AlB₂N₂Sb (#8) | HSE | calculated smallest valence-to-conduction band gap at the same k-point: 1.836 eV
barium zirconium hafnium oxide (Ba₂ZrHfO₆) (#123), initialized in the P4mm phase | SCAN | calculated smallest valence-to-conduction band gap at the same k-point: 3.850 eV
CdZnSi₂S₆ (#146) | GGA-PBEsol | calculated smallest valence-to-conduction band gap at the same k-point: 1.507 eV
W₂Se₃Te, freestanding sheet, uniaxially strained in-plane by +0.75%, normal to a shortest lattice vector | PBE0@PBE | calculated smallest valence-to-conduction band gap at the same k-point: 2.489 eV
GeSi₂O₆ (#21), under biaxial strain of -3% in the (001) plane | HSE06@PBE | calculated smallest valence-to-conduction band gap at the same k-point: 6.532 eV
indium tin niobium oxide (InSn₂NbO₆) (#123) | GGA-PBEsol | calculated smallest valence-to-conduction band gap at the same k-point: 1.325 eV
t-HfO₂, under biaxial strain of +1.5% in the (001) plane | LDA | calculated smallest valence-to-conduction band gap at the same k-point: 4.213 eV [measured: unstrained HfO2 (phase not stated): smallest direct gap 5.9 eV]
CdZnSn2O6 (R3) | HSE06@PBE | calculated smallest valence-to-conduction band gap at the same k-point: 3.004 eV
Sn2OF2 (C2/m) | HSE06@PBE | calculated smallest valence-to-conduction band gap at the same k-point: 3.385 eV
LiBiCl6 (R-3) | GGA-PBEsol | calculated smallest valence-to-conduction band gap at the same k-point: 0.727 eV
rocksalt YbSe (#225) | r2SCAN0 | calculated smallest valence-to-conduction band gap at the same k-point: 2.264 eV
In2GaP3 (P3m1), on the lattice of In2AlP3 | GGA-PBE | calculated smallest valence-to-conduction band gap at the same k-point: 0.628 eV